Calculated properties

[r2SCAN] schafarzikite-type ZnSb2O4, neutral zinc vacancy, Zn-rich (remark: ends as Sb on Zn's site beside a vacancy of Sb): Δμ_tot = 0.0 μB
[r2SCAN] kiddcreekite Cu6SnWS8, neutral tin vacancy, Sn-rich (remark: ends as Cu on Sn's site beside a vacancy of Cu): Δμ_tot = 0.0 μB